First-principles data

Zr2NiAuIn intermetallic (Cmmm, #65) (strained +2.4% in shear between [001] and [010]) was studied in revPBE, where its density of states N(E) averaged over approximately EF ± 0.2 eV equals 0.627 states/eV per atom, its energy relative to the unstrained structure equals 2.240 meV/atom and its shear stress equals 1.567 GPa.